GaMoO4F in P4/nmm, No. 129 was studied in HSE12s, where its volume equals 13 Å³/atom.